First-principles data

Crystal & Symmetry & Functional & Result \\
\hline
YAl & Pbcm & DFT-r2SCAN & Al–Al nearest-neighbor distance 2.72 Å; first-neighbor distance r(Y–Al) 3.07 Å \\
barium cuprate (BaCuO$_2$) & Cmcm, orthorhombic & DFT-r2SCAN & electron effective mass 5.80 m₀ \\